| compound | space group | case | functional | remark | heat of formation [eV atom⁻¹] |
|---|---|---|---|---|---|
| YHf4Ni5 | P4/mmm | - | r2SCAN | - | -0.41 |
| TiTa2Ge6 | C222 | - | PET-OMat-S (machine-learned potential) | - | -0.30 |
| Pt2Cu7 | Immm | - | optPBE-vdW | doubtful: it includes the strain energy of another functional's geometry | -0.01 |
| Ir2Pd2CoNi3Si4 | Pmm2 | - | PBEsol | - | -0.62 |
| TiNiSi3 | Cmmm | - | r2SCAN | - | -0.42 |
| Cu2SnSb | Amm2 | - | LDA | doubtful: it includes the strain energy of another functional's geometry | 0.11 |
| LaPt4In | Cmmm | - | PET-OMat-S (machine-learned potential) | - | -0.81 |
| Ag2ZrSSe2 | Cmc2_1 | - | PET-OMAD-S (machine-learned potential) | - | -0.61 |
| TaNb2CN2 | P-3m1 | - | TPSS | - | -0.91 |
| MgCu5S5Se | P3m1 | - | r2SCAN | - | -0.46 |
| Pb4Hg2Se5Te | P-3m1 | - | PET-OMat-S (machine-learned potential) | - | -0.38 |
| Y3Mg4Al2 | C2/m | - | optPBE-vdW | - | -0.24 |
| Rb2ZnCl2Br2 | I4/mmm | - | SevenNet-l3i5 (machine-learned potential) | - | -1.55 |
| WPdSi | Pnma | - | AM05 | doubtful: it includes the strain energy of another functional's geometry | -0.28 |
| Au2CuAgIn4Te8 | Amm2 | - | PET-OMat-S+D3(BJ) (machine-learned potential) | - | -0.17 |
| UB2C | Pmma | - | PET-OMat-S (machine-learned potential) | - | -0.45 |
| Y2TaNbO8 | P-1 | - | MACE-MPA-0 (machine-learned potential) | - | -3.35 |
| KBaAgHfS4 | P-42c | - | MACE-MPA-0 (machine-learned potential) | - | -1.29 |
| TiWNi2Al4 | Pmm2 | - | PET-OMat-S (machine-learned potential) | - | -0.30 |
| Ag3I2ClBr6 | C2/m | - | SOGGA | - | -0.31 |
| BaIn4GeSi2 | P4/mmm | - | PBEsol | - | -0.07 |
| PdAgCuO4 | Imma | - | PBEsol | doubtful: two programs disagree under PBEsol | -0.37 |
| PbCd3S4 | Pm | - | PBEsol+D3(BJ) | doubtful: it includes the strain energy of another functional's geometry | -0.54 |
| ordered Mo0.5W0.5Si2 | P4/nmm | - | MACE-MPA-0 (machine-learned potential) | - | -0.44 |
| Ta3Ru3AgAl | Pmm2 | - | r2SCAN+SOC | - | -0.07 |
| Na2YLaTe4 | P2/m | - | r2SCAN-L | - | -1.56 |
| Zn10SeSTe8 | C222 | - | r2SCAN | doubtful: it includes the strain energy of another functional's geometry | -0.61 |
| ScMnFe2C | P4/mmm | - | LDA | doubtful | -0.29 |
| InGa3Al4P8 | R3m | - | r2SCAN | - | -0.60 |
| ScGeNO2 | I212121 | - | RPA@r2SCAN | - | -1.89 |
| Na2BaSrB2O6 | C2/m | ordering with C2/m symmetry, 60% of pairs unlike | SevenNet-l3i5 (machine-learned potential) | - | -2.53 |
| V2S5 | Pmmn | - | rev-vdW-DF2 | doubtful: it includes the strain energy of another functional's geometry | -0.63 |